Calculated properties

DFT (r2SCAN) run on Zr6FeAs2 [P-62m], Sn substituting for As, 1 in 6 finished: electronic DOS in a window of about ±0.4 eV centered on the Fermi energy = 0.895 states/eV per atom
DFT-PBEsol run on In (indium) [P6_3/m], (10-10) surface plane, 10.1 Å film finished: surface energy σ = 0.38 J m-2 [experiment: In (I4/mmm): mean surface energy = 0.63 J/m² (generally measured just below the melting point)]
DFT-PBEsol run on Co2RhNiAgAl5 [Amm2] (remark: doubtful: the cell and its end members may not have kept one structure) finished: ΔH_mix relative to Co2RhNi2Al5 (Amm2) and Co2RhAg2Al5 (Amm2) = 7.923 meV atom⁻¹
HISS+SOC run on half-Heusler TiIrAs(1 1 0) surface, 6.2 Å film finished: computed bandgap energy = 0.37 eV
DFT (r2SCAN) run on SrTeO4 [C2/c], (001) surface, 4.1 Å film (remark: doubtful: it includes the strain energy of another functional's geometry) finished: surface energy σ = 0.57 J m-2
DFT (r2SCAN) run on rock-salt CaO [Fm-3m], Cd substituting for Ca, 1 in 16 finished: energy of substitution = 3.82 eV
DFT (r2SCAN) run on Ni8Cu [I4/mmm] finished: electronic DOS in a window of about ±0.2 eV centered on the Fermi energy = 1.324 states/eV per atom, spin polarization near EF = -77.34 %, maximum spin magnetic moment on a single atom = 0.751 μ_B
hybrid DFT (HSE06) run on Cd4HgZnTe6 [R3], neutral Te self-interstitial (Te_{i}), 24-atom cell finished: largest displacement magnitude among host-lattice atoms = 1.393 angstrom
MS-PBEl run on Ca2Pd2Bi [C2/c] finished: computed bandgap energy = 0.00 eV
DFT-PBEsol run on Mn2ZnC [R3m] finished: wavenumber of the lowest-lying optical phonon at the Brillouin zone centre (negative if imaginary) = 112.9 cm^-1
PET-OMat-S (machine-learned potential) run on Pb4SnSTe4 [C2/m], neutral Sn self-interstitial (Sn_{i}), 30-atom cell, from the pure elements finished: E_form = 1.71 eV
MACE-MPA-0 (machine-learned potential) run on Ag3Zn3In [P6_3/m], neutral In-on-Zn antisite defect (In_{Zn}), 28-atom cell, from the pure elements finished: E_form = 0.33 eV
DFT (r2SCAN) run on V3SnGe5 [C2] finished: density = 7.657 g/cc, mean distance to the closest neighbouring atom = 2.592 angstrom, lattice parameter a = 4.877 angstrom, length of lattice vector b = 8.443 angstrom, length of lattice vector c = 6.685 angstrom, lattice angle β of the conventional cell = 90.13 deg
vdW-DF3-opt1 run on YNbN2(0 1 0) surface [Pnma], 8.1 Å film finished: computed bandgap energy = 0.00 eV
DFT-PBEsol run on Ti2MoNi9 [P4/mmm], neutral Ni-on-Ti antisite, 48-atom cell finished: electronic DOS in a window of about ±0.4 eV centered on the Fermi energy = 0.965 states/eV per atom
DFT-PBEsol run on Sc3In3Ga2N8 [C2/m] finished: computed maximum gap around the Fermi energy = 1.405 eV, computed E_LUMO − E_HOMO = 1.405 eV